DFT results

Crystal	Space group	System	Method	Calculated VBM–CBM gap [eV]
GeZrO4	Pc	on the lattice of HfZrO4	PBE+U	2.6
Ge3SiO8	Pmmm	-	HSE06+D3(BJ)	4.4
HfPtS4	P2/m	-	r2SCAN+rVV10	0.8
Hf2SnSiO8	P-1	+0.5% biaxial strain in the (010) plane	HSE06@PBE	4.8